First-principles data

* chalcopyrite LiGaTe2 in I-42d: r2SCANh static dielectric constant ε$_{0}$ 8.7
* Ag2CdSiTe4 in I-42m: strained cells' levels (r2SCAN, without spin-orbit coupling) electron deformation potential 5.1 eV
* Mn$_{3}$FeGe$_{2}$ in #38: r2SCAN+rVV10 mean atomic volume 13.7 Å^3/atom
* Al$_{2}$MoO$_{6}$ in #136, (211) slab: r2SCAN meta-GGA specific surface energy 1.00 J/m2
* ordered LaI$_{1.5}$Cl$_{1.5}$ in #174: r2SCAN meta-GGA LTC in the direction of easiest heat flow at room temperature from the phonon Boltzmann equation at the r2SCAN level 1.27 W/m·K
* SnSe2 in I-42d: r2SCAN meta-GGA magnetic moment 0.00 Bohr magnetons per atom
* Mg$_{3}$Ga$_{2}$Se$_{6}$ in #5: HSE06 hybrid DFT formation energy -1.08 eV per atom
* ordered Mg$_{0.75}$Zn$_{0.25}$Te in #215: r2SCAN+rVV10 mass per unit volume 4.20 g cm⁻³, energy above the lowest-energy combination of other phases 15 meV per atom, crystal binding energy relative to isolated atoms 3.03 eV per atom
* Gd2Ni2Cl in P63/mmc: r2SCAN+rVV10 bulk elastic modulus 60 GPa
* Rh$_{4}$GeSb$_{3}$ in #6: the Boltzmann equation for a metal (on r2SCAN's electron-phonon coupling, with PBEsol's spin-orbit correction) electron λ$_{mfp}$ (300 K, r2SCAN, any SOC correction applied) 7.5 nm, ρ$_{ph}$(300 K) from r2SCAN with any SOC correction 44.22 μΩ·cm, r2SCAN resistivity of a square wire of width 8 nm at room temperature, including any spin-orbit correction 44.4 μΩ·cm, electron transport relaxation time τ$_{tr}$ at room temperature (Drude model, r2SCAN, incl. any SOC correction) 10.9 fs, ρ$_{max}$/ρ$_{min}$ over crystal directions 2.75, phonon-limited resistivity along the most conductive direction at room temperature 27.24 μΩ·cm
* NaRa$_{3}$Ti$_{5}$Ta$_{3}$O$_{21}$ in #36: r2SCAN meta-GGA formation energy -3.24 eV per atom
* BaGaF5 in P212121: HSE06 hybrid DFT calculated VBM–CBM gap 8.61 eV
* Al$_{5}$As$_{3}$Se$_{3}$ in #25: r2SCAN+rVV10 LTC in the direction of easiest heat flow at room temperature from the phonon Boltzmann equation at the r2SCAN level 23.86 W/m·K
* ordered Ge$_{0.5}$Si$_{0.5}$O$_{2}$ in #82, (112) slab: r2SCAN meta-GGA specific surface energy 1.45 J/m2
* Sr$_{3}$TiTa$_{4}$O$_{15}$ in #7: r2SCAN meta-GGA bulk elastic modulus 149 GPa
* L10 PdAu: r2SCAN meta-GGA bulk elastic modulus 171 GPa
* HfTaFe$_{4}$ in #164: Meep, on r2SCAN+rVV10 extinction ratio of the wire-grid polariser at a wavelength of 365 nm 31.5 dB, wire-grid polarizer transmittance at 365 nm 66 %
* ZnSiAsP in #24: r2SCAN meta-GGA lattice thermal conductivity along the a axis at room temperature from the Boltzmann transport equation with r2SCAN 20.73 W/m·K, b-axis lattice thermal conductivity at room temperature from the Boltzmann transport equation with r2SCAN 20.52 W/m·K, lattice thermal conductivity along [001] at room temperature obtained by solving the BTE with r2SCAN force constants 18.49 W/m·K, mean free path above which phonons carry half of the heat at room temperature (Boltzmann transport, r²SCAN) 322.5 nm, Tr(κ$_{L}$)/3 of the isotopically pure material at room temperature (BTE, r2SCAN functional) 20.58 W/m·K, Γ$_{4ph}$/Γ$_{total}$ of heat-carrying phonons at room temperature (r2SCAN, BTE) 6.3 %
* NaPd$_{4}$Tl$_{6}$ in #121: r2SCAN meta-GGA formation energy -0.20 eV per atom
* AlMoO$_{3}$ in #15, temperature: 300: HSE06 hybrid DFT HSE06-BTE ratio of four-phonon to total scattering for heat-conducting modes at room temperature 2.4 %, Λ$_{50}$ at room temperature (phonon BTE, HSE06) 93.5 nm
* BiIn$_{3}$S$_{6}$ in #11, (201) slab: r2SCAN+rVV10 (remark: perhaps lowered by a distortion) specific surface energy 0.53 J/m2
* Ga$_{4}$SnSb$_{2}$Te in #82: r2SCAN meta-GGA electronic dielectric permittivity ε$_{el}$ (r2SCAN meta-GGA) 15.93
* NdMoO$_{4}$ in #15: Boltzmann equation in r2SCAN relative coherence contribution to the lattice thermal conductivity at room temperature (BTE, r2SCAN) 9.73 %, ⟨Γ/ω⟩ (phonon BTE, r2SCAN, 300 K) 3.14 %
* Hf6In2N in P-3m1, (0001) surface: r2SCAN meta-GGA work function 4.16 eV
* sillimanite (Al$_{2}$SiO$_{5}$) in #62: r2SCAN+rVV10 lattice thermal conductivity along the a axis at room temperature from the Boltzmann transport equation with r2SCAN 12.54 W/m·K, b-axis lattice thermal conductivity at room temperature from the Boltzmann transport equation with r2SCAN 14.42 W/m·K, lattice thermal conductivity along [001] at room temperature obtained by solving the BTE with r2SCAN force constants 27.98 W/m·K, mean free path above which phonons carry half of the heat at room temperature (Boltzmann transport, r²SCAN) 52.1 nm, Tr(κ$_{L}$)/3 of the isotopically pure material at room temperature (BTE, r2SCAN functional) 18.47 W/m·K, Γ$_{4ph}$/Γ$_{total}$ of heat-carrying phonons at room temperature (r2SCAN, BTE) 9.6 %; vs experiment: thermal conductivity 9.08 W/(m K) (sillimanite, 298 K, natural), thermal conductivity 9.09 W/(m K) (sillimanite, polycrystal, 298 K)
* Ti$_{2}$Zn$_{3}$Al$_{3}$ in #99, spin-orbit: if heavy: r2SCAN meta-GGA logarithmic moment ω$_{log}$ of the Eliashberg spectral function at the r2SCAN level, after any spin-orbit correction 25.7 meV, product λ⟨ω²⟩ of EPC constant and mean square phonon frequency in r2SCAN, with any SOC correction 139 meV²
* Cu4TiS4 in I-42m: HSE06 hybrid DFT calculated VBM–CBM gap 2.47 eV
* Nb$_{2}$Co$_{3}$Ga in #194, (20$\bar{2}$1) slab: r2SCAN meta-GGA specific surface energy 2.52 J/m2
* BaMn2Ge2 in I4/mmm: r2SCAN meta-GGA mass per unit volume 5.94 g cm⁻³, energy above the lowest-energy combination of other phases -61 meV per atom, crystal binding energy relative to isolated atoms 3.74 eV per atom, N(E$_{F}$) 0.17 per eV per atom
* Sc$_{5}$Ga$_{2}$Sb$_{2}$ in #64, (100) slab: r2SCAN meta-GGA work function 4.47 eV
* LiYNiF$_{6}$ in #102: Boltzmann equation in the hybrid HSE06 mean fractional phonon linewidth ⟨Γ/ω⟩ at room temperature from HSE06 12.3 %
* LaNi$_{2}$Ge$_{2}$ in #15: r2SCAN meta-GGA mass per unit volume 7.51 g cm⁻³, energy above the lowest-energy combination of other phases 26 meV per atom, crystal binding energy relative to isolated atoms 4.87 eV per atom, N(E$_{F}$) 0.70 per eV per atom